We ran r2SCAN on the (10-10) surface of HoAl3 in P63/mmc and found that its vacuum work function is 3.39 eV.
We ran r2SCAN on tetragonal NaCu₄Cd₂ZnGa₄(101) surface in P4/mbm, no. 127 and found that its vacuum work function is 4.08 eV.
We ran r2SCAN on hexagonal NbPtAl(0001) surface in P6₃/mmc, no. 194 and found that its vacuum work function is 3.88 eV.
When orthorhombic Zr₅Pt₂In₄(310) surface in Pnma, no. 62 is calculated with r2SCAN, the vacuum work function is 4.05 eV.
When rhombohedral Hf₂Zr₅B₄N₄(011̄5) surface in R3̄m, no. 166 is calculated with PBEsol, the vacuum work function is 3.32 eV.
When tetragonal LiIr₄Al₃(112) surface in I4/mmm, no. 139 is calculated with r²SCAN+rVV10, the vacuum work function is 4.42 eV.
When orthorhombic Y₂Pt(112) surface in Pnma, no. 62 is calculated with r2SCAN, the vacuum work function is 3.35 eV.
We ran r²SCAN+rVV10 on tetragonal Sr₅Ir₄As₄Br₂F₄(001) surface in I4/mmm, no. 139 and found that its vacuum work function is 4.13 eV.
When the (010) surface of YPdIn2 in Cmcm is calculated with r2SCAN, the vacuum work function is 3.43 eV.
When the (111) surface of TiPt5Si in P4/mmm is calculated with LDA, the vacuum work function is 5.33 eV.
When the (20-1) surface of Ta5Ru6Sn in P2/m is calculated with r2SCAN, the vacuum work function is 4.54 eV.
When hexagonal ZrVZn₄(112̄0) surface in P6₃mc, no. 186 is calculated with r2SCAN, the vacuum work function is 4.53 eV.